| formula | symmetry | case | method | remark | energy of formation [eV/atom] | measured |
|---|---|---|---|---|---|---|
| Cr2TaMoC4 | P2/m | - | vdW-DF2 | doubtful: it includes the strain energy of another functional's geometry | 0.0 | - |
| InGaMgS4 | R3m | - | DFT-r2SCAN | - | -1.0 | - |
| Y2Cu4Pb5 | I4/mmm | - | DFT-HSE06 | - | -0.2 | - |
| HfSn7B4N4 | Cm | - | DFT-r2SCAN | - | 0.2 | - |
| NbVSe4 | Pm | - | HSE06+D3(BJ) | - | -0.9 | - |
| Cr3Co13 | Amm2 | - | PET-OMat-S (machine-learned potential) | - | 0.1 | - |
| LiZn5Ga4 | R-3m | - | DFT-HSE06 | doubtful: it includes the strain energy of another functional's geometry | 0.0 | - |
| ZrTe5 | Cmcm | - | SevenNet-l3i5 (machine-learned potential) | doubtful: it includes the strain energy of another functional's geometry | -0.5 | - |
| In2PdAu3Sn3 | P3m1 | - | DFT-r2SCAN | - | -0.2 | - |
| YTiBr6 | Fm-3m | - | DFT-PBEsol | - | -1.5 | - |
| Nb5Se2 | I4/mmm | - | rev-vdW-DF2 | - | -0.5 | - |
| SnMoS4 | P2/m | - | SOGGA | doubtful: it includes the strain energy of another functional's geometry | -0.5 | - |
| Ba4SrTe5 | R-3m | - | DFT-r2SCAN | - | -2.1 | - |
| Hf5CoZn4 | P4/mmm | - | DFT (LDA) | - | -0.3 | - |
| Rb2UO4 | I4/mmm | - | SevenNet-0 (machine-learned potential) | - | -2.7 | formation enthalpy -452 kcal/mol (298 K, solution-reaction calorimetry) |
| RhLi7 | Fm-3m | - | RPA@r2SCAN | doubtful: it includes the strain energy of another functional's geometry | 0.0 | - |
| InSbTe2 | P4/mmm | - | GAM | - | 0.0 | - |
| PdCu5Sn2 | Pmm2 | - | DFT-r2SCAN | - | -0.1 | - |
| Ag2HgSnS2Te2 | Aem2 | - | DFT-r2SCAN | - | -0.2 | - |
| CaIr2In2 | P21/m | - | MACE-MPA-0 (machine-learned potential) | - | -0.3 | - |
| ZnCuAg3 | Cm | - | DFT-PBEsol | - | 0.0 | - |
| Zr6C | P-31m | - | DFT (LDA) | - | -0.2 | - |
| Hf3CrSe8 | P-3m1 | - | DFT (LDA) | doubtful: it includes the strain energy of another functional's geometry | -1.0 | - |
| Hf2Ni2Au | P4/mbm | - | DFT-r2SCAN | doubtful: it includes the strain energy of another functional's geometry | -0.6 | - |
| Sn4C3O | Cmmm | - | AM05 | doubtful: it includes the strain energy of another functional's geometry | 0.7 | - |
| Co4Ag3Al | Cm | spins ferromagnetic | DFT-PBEsol | - | 0.1 | - |
| LaCoZn | P-62m | - | DFT-r2SCAN | - | -0.1 | - |
| Sr2Ni3ZnGa4 | P-4m2 | - | DFT-r2SCAN | - | -0.4 | - |
| AlScPt2Ga2 | P-3m1 | - | r2SCAN-L | - | -0.8 | - |
| Pb2TeSe6 | P-31m | - | HSE06+D3(BJ) | doubtful: it includes the strain energy of another functional's geometry | 0.0 | - |
| RuSn8 | P-62m | - | PET-OMat-S (machine-learned potential) | - | 0.0 | - |
| Ag5NiSn2 | R3m | - | DFT-r2SCAN | doubtful: it includes the strain energy of another functional's geometry | 0.1 | - |